Formula; Symmetry; Functional; Result
trigonal CaInAlGe2; #156; HSE; atomic volume 23.5 Å3/atom
orthorhombic MgScCo2Ni2; #44; r2SCAN+rVV10; magnetization M 0.58 μ_B/atom